Calculated properties

Task: estimate the DFT (r2SCAN) result for Nb2CoIrNi8 (space group Pmn2_1) ((2,2) superlattice).
Answer: mean distance from Co to its 16 nearest neighbours 2.755 Å